PBEsol on rescaled r2SCAN geometries run on NiAl in Pm-3m, free-standing 1.07 nm thick (111) film, 13 atomic layers, both faces Al-terminated, with 7.1 O atoms/nm² adsorbed in an ordered layer on the top face (remark: this method missed its lab check on elements' work functions) finished: mean work function φ (upper and lower surfaces) = 4.09 eV
PBEsol run on 4-formula-unit SrTiO3 perovskite supercell with 1 Zr substituted for Ti, (001) thin film with in-plane lattice fixed to that of LaNiO3, P4 symmetry, pseudocubic notation with a ≤ b (remark: the same calculation in PBEsol on the r2SCAN+rVV10 structure missed its lab check; for one orientation of the dopants) finished: clamped-ion permittivity ε∞,a = 5.73, ε∞ (E ∥ b) = 5.73, high-frequency relative permittivity parallel to the c axis = 5.27
r2SCAN run on amorphous ternary oxide containing indium and gallium in a mole ratio of 2 to 1, O atom (bonded to 1 In and 2 Ga; to 2 In and 2 Ga without the defect; 3.91 Å from the defect) at interstitial H (charge -1; as H on metal; nearest metals In at 1.9 Å, In at 1.9 Å, Ga at 2.5 Å, Ga at 2.6 Å and In at 3.2 Å) (remark: such values missed their lab check; a learned potential made the glass; usually not the lowest form at this charge; includes a lasting rearrangement of the glass) finished: C_Q(¹⁷O) = 3.76 MHz, asymmetry parameter of the nuclear quadrupole interaction = 0.57
B2GP-PLYP-D3(BJ)//ωB97X-D3(BJ) run on the gas-phase dissociative electron attachment e⁻ + TaO(OH)2 → Ta(OH)2⁻ + O (remark: not checked against measurements; spin-contaminated) finished: Eth (thermochemical, 0 K) = 7.59 eV
r2SCAN-D4//ωB97X-D3(BJ) run on gas-phase oxidative addition CoCp(CO) + SiH4 → CoH(SiH3)Cp(CO) (remark: the same calculation in ωB97M-V missed its lab check on transition metals' reaction enthalpies) finished: ΔH_rxn at 298 K = -118.0 kJ/mol
ωB97M-V//PBE0-D3(BJ) in PySCF run on the gas-phase reaction Al(CH3CH(CH3)O)(N(CH3)2)2 → AlH(N(CH3)2)2 + CH3C(CH3)O (remark: not checked against measurements) finished: enthalpy of reaction at 298 K = 174.1 kJ/mol
ωB97M(2)//PBE0-D3(BJ) run on gas-phase reaction CH3CH(CH3)NCHCHO → CH3C(CH3)NCHCHO + H (remark: not checked against measurements) finished: enthalpy of reaction at 298 K = 331.6 kJ/mol
r2SCAN+rVV10 run on polar o-phase (Pca21) HfO2 (111) film with 5 layers of metal ions and vacuum on both sides, polar axis [001], coverage of 4 H2O per 45 Å² on each face, with 1 H⁺ per 45 Å² shifted from the positive face to the negative face (remark: not checked against measurements) finished: E_surf (mean of both faces, relative to the crystal and free H2O at 0 K) = -0.29 J m⁻², ΔE vs. bulk m-phase (P21/c) and free H2O at 0 K = -37.7 meV per cation, E(parent bulk) − E(monoclinic P21/c bulk) = 44.8 meV per cation, energy change per cell on H2O uptake, relative to the bare film (negative if favourable) = -11.535 eV
r2SCAN run on amorphous In-Zn oxide (In:Zn = 1:1), O atom (bonded to 2 In and 1 Zn; 3.22 Å from the defect) at an O vacancy (charge +2; the missing O was bonded to 2 In and 2 Zn; nearest metals Zn at 2.1 Å, In at 2.3 Å, In at 2.5 Å, Zn at 3.0 Å and Zn at 3.1 Å) (remark: such values missed their lab check; a learned potential made the glass) finished: C_Q(¹⁷O) = 4.56 MHz, asymmetry parameter of the nuclear quadrupole interaction = 0.40
r2SCAN on r2SCAN+rVV10 geometries run on OH-terminated amorphous InGaZnO4 (6.9 OH nm⁻²), surface Zn atom (bonded to 4 O; 1.1 Å below the adsorbate-free surface's top heavy atom) beside intact adsorbed MoF6, at a coverage of 0.86/nm² (remark: one small patch, and a learned potential made the glass; the surface is metastable, as it has a lower form; at best metastable, as a reacted form is lower; a bond of the surface opens) finished: Bader effective charge of zinc in the ground state = 1.33 e, Bader charge of Zn with the core hole (hole charge included) = 1.93 e
ωB97M-V//ωB97X-D3(BJ) run on gas-phase ion-pair formation e⁻ + Zr(OMe)4(NH3) → Zr(OMe)3(NH3)⁺ + OCH3⁻ + e⁻ (remark: not checked against measurements) finished: Eth (thermochemical, 0 K) = 7.64 eV
HSE06 run on N vacancy with added F near the interface of SiO2 on the polar faces of GaN, at a depth of 1.3 Å in GaN, measured from interface 1 between its Ga face (0001) and SiO2 (remark: one site in one model) finished: net spin moment, q = 0 = 0.00 μ_B, closest-neighbor bond length of the F atom, to Ga, charge state 0 = 1.93 angstrom, intrinsic atomic orbital (IAO) partial charge of F in charge state 0 = -0.45 e
HSE06 ΔSCF on r2SCAN geometries run on amorphous Ga-Zn oxide (Ga:Zn = 5:1), Ga atom (with a share of the trapped electrons; neighbours O at 1.81, 1.84, 1.85 and 1.85 Å; nearest metal Ga at 2.80 Å; 2.34 Å from the defect) at an O vacancy (charge 0; the missing O was bonded to 2 Ga and 2 Zn; nearest metals Zn at 1.6 Å, Ga at 1.6 Å, Zn at 2.2 Å, Ga at 2.3 Å and Ga at 3.2 Å) (remark: not checked against measurements; a learned potential made the glass) finished: Ga 2p chemical shift in binding energy, referenced to the average of all Ga sites in the defect-free film = 0.31 eV
r2SCAN+rVV10 run on anatase-structured TiO2–GeO2 ordered as a (100) superlattice, 1 and 1 cation planes in turn, stress-free, space group P21/m, the ideal anatase cell's axes (remark: not checked against measurements) finished: length of lattice vector a = 3.694 angstrom, b-axis lattice constant = 3.735 angstrom, c = 9.471 angstrom, volume per f.u. = 32.66 Å³, maximum deviation of the cell angles from 90° = 0.2 deg
r2SCAN+rVV10 run on a-SiBCN containing 8 at.% H (Si28B24N54C8H10 cell), reaction B-N + HF → B-F + H-N of one molecule with one B-N bond, attack at B with 3 N nearest neighbors, breaking a typical 1.46 Å bond to N, which has 1 B and 2 Si neighbors and bond angles of 81° and 83° with that bond (remark: not checked against measurements; the glass is a bond-switching model; this glass's gap and easiest reactions may be those of defects) finished: ΔE(free molecule + empty glass → pre-reaction complex) = 0.73 eV
r2SCAN+rVV10 run on β-Si3N4(0001) with 6.0 NH2 and 6.0 NH per nm², S atom (bonded to N and Si of the surface; accepting an H bond from N) of reacted atomic S (turned into H2NS (with NH2 from the slab, on Si)), coverage 0.67 per nm² (remark: other products may be lower) finished: S–N(surf) bond length = 1.77 angstrom, S–Si(surf) bond length = 2.19 angstrom, length of the hydrogen bond accepted from nitrogen, measured between H and the acceptor = 2.64 angstrom, vertical distance above the highest heavy atom of the adsorbate-free surface = 0.4 angstrom
ωB97M-V//r2SCAN+rVV10 with a CCSD(T) cluster correction run on stepped H-terminated 4H-SiC(000-1) surface with bilayer-high steps, reaction Cl(g) + H* → HCl(g) (abstraction by a radical) at a surface Si atom at a step's edge, 2.62 nm² simulation cell (remark: r2SCAN+rVV10 missed its lab check on barriers; a barrierless path may exist; a carrier lies partly on the slab's underside; no saddle was found; the surface has already gained unpaired spins) finished: transition-state energy relative to the adsorbed state = 0.32 eV
r2SCAN+rVV10 run on In-doped wurtzite GaN with In on 4.17% of cation sites, zero pressure, single Ga46In2N48 SQS realization, uniform (no nucleation or domain walls) switching through the layered hexagonal structure finished: VTS per cation = 22.52 Å³, (c/a)_TS = 1.424, calculated energy gap (at the transition state) = 1.80 eV
HSE06 at r2SCAN's lattice run on monoclinic ZrO2, defect pair of a C atom occupying an O lattice site and a Si atom occupying a Zr lattice site, q = +4, 3-coordinate O site, point group C1 finished: average C–O bond length over 2 bonds to the defect C = 1.270 angstrom, average Si–O bond length over 2 bonds to the defect Si = 1.714 angstrom
r2SCAN+rVV10 run on organosilicate glass (SiCOH) with CH2 as a quarter of its bridges (modelled as Si32C16O48H32), reaction Si-O + HBr → Si-Br + H-O of one molecule with one Si-O bond, at one 1.62 Å bond picked for a low product, with the attacked Si bonded to 4 O, and the leaving O to 2 Si at an angle of 131° to the bond, with the molecule beside it, before it reacts (remark: the glass is a bond-switching model) finished: Si–O distance (attacked atom to leaving atom) = 1.62 angstrom, Si–Br_mol distance at the attacked Si = 5.07 angstrom, Br(molecule)–H(transferred) distance = 1.44 angstrom, distance between the leaving-group oxygen and the transferring hydrogen = 5.99 angstrom
optB88-vdW//rev-vdW-DF2 run on CHCHCH* dissociation to CHCHC* + H* on Ni-terminated δ-Ni2Si(100) (cell axes ordered b < a < c) (remark: not checked against measurements) finished: reaction energy at infinite separation of the adsorbed species = 0.32 eV
ωB97M-V//ωB97X-D3(BJ) run on gas-phase reaction CF2Br⁻ → CFBr⁻ + F (remark: not checked against measurements) finished: E_diss at 0 K = 5.06 eV
ωB97M-V//ωB97X-D3(BJ) run on gas-phase dissociation SiBr(OMe) → Si(OMe) + Br (remark: not checked against measurements) finished: bond dissociation energy at 0 K = 3.97 eV
r2SCAN+rVV10 run on EtCOOH adsorbed on bare Ru(0001), coverage 0.99 per nm², intact (remark: this method missed its lab check) finished: E_slab+ads − E_slab − E_ads,free = -1.17 eV
PBEsol run on Si(111) with each topmost Si atom capped by a single H, band of the N-C stretch of CH3 bonded to N (mixed with the C-C stretch of CH3 bonded to C; 3 modes per cell) at the reacting site after the step Si-H* + Hf(NEtMe)4 → Si-Hf(NEtMe)3* + HNEtMe, slab model with a cell area of 1.2 nm² (remark: not checked against measurements; the product may have lower forms) finished: IR intensity per cell from the dynamic dipole normal to the surface = 9.4 km/mol
r2SCAN on r2SCAN+rVV10 geometries run on bare cubic TaN(100), distorted, reacted HBr (split into Br (on Ta) and H (on Ta)), coverage 0.65 per nm² (remark: the thin slab distorts; the surface is metastable, as it has a lower form; other products may be lower) finished: surface work function in the presence of the adsorbate = 3.95 eV
RPBE//rev-vdW-DF2 run on MoO2Cl2 in Cc (remark: not checked against measurements; has imaginary modes) finished: formation enthalpy (from solid Mo and O₂ gas and Cl₂ gas) = -1.39 eV per atom
r2SCAN+rVV10 run on Pca21-phase ZrO2 doped with 12.5% La and 6.25% Ge (cation-site basis) and containing 3.12% compensating O vacancies (O-site basis), stress-free, one Zr26La4Ge2O62 SQS, homogeneous ferroelectric reversal, oxygen shifting across the cation planes via the Pbcm phase (remark: not checked against measurements; the polar phase is strongly distorted; a more distorted form of the stress-free polar phase is lower; includes an atom's hop to another site) finished: ferroelectric switching barrier = 184.5 meV per formula unit, end-point energy difference of the switching path (final minus initial) at fixed dopant arrangement = 29.9 meV per formula unit, ferroelectric polarization Ps along c, half of the total reversal 2P_s = 72.6 μC cm⁻²
rev-vdW-DF2 run on MoCp adsorbed on Mo/Si-terminated tetragonal MoSi2(110) finished: net Bader charge of the adsorbate = 0.17 e, Δφ on adsorption at 1.25 nm² per adsorbate = -0.34 eV, largest harmonic frequency of the adsorbed species = 3162 1/cm
r2SCAN run on amorphous ternary oxide containing indium and gallium in a mole ratio of 3 to 1, In atom (bonded to 5 O; 2.88 Å from the defect) at interstitial H (charge +1; as a hydroxyl; nearest metals In at 2.8 Å, Ga at 2.9 Å, In at 2.9 Å, In at 3.1 Å and In at 3.1 Å) (remark: not checked against measurements; a learned potential made the glass; includes a lasting rearrangement of the glass; without the cell's charged background, about 0.2 eV higher per unit of positive charge; with the core hole its sign may differ) finished: initial-state In 1s core-level shift (CLS) from the mean In binding energy in the defect-free film = 0.46 eV, In 1s binding energy shift in the initial-state approximation, relative to the same atom without the defect = 0.05 eV
r2SCAN+rVV10 run on RuCp2 adsorbed on fluorinated β-Ga2O3(010), with 2.9 terminal F and 8.7 bridging F per nm², coverage 0.73 per nm², intact (remark: the surface is metastable, as it has a lower form; a bond of the surface opens) finished: net Bader charge of the adsorbate = 0.68 e, adsorption-induced change in vacuum level, ΔE_vac = -1.76 eV
rev-vdW-DF2 run on Ir(CH2CHCH2)(CH2CCH2) on the (211) surface of iridium (remark: this method missed its lab check) finished: formation energy with Ir(s), CH4(g) and H2(g) as reference states = 3.40 eV